Simulation summary

TiCo₂Pt in P4/mmm, No. 123; r²SCAN; modulus of elasticity in shear: 109 GPa; Young modulus: 276 GPa; Poisson's ratio σ: 0.27; bulk modulus B: 196 GPa; AU: 0.58